Computed values

ordered Hf0.5Zr0.5PI0.5Cl0.5, 2D sheet / PBE (remark: doubtful: it includes the strain energy of another functional's geometry) / mixing energy relative to isostructural HfZrP2Cl2 and HfZrP2I2 sheets: 1.372 meV per atom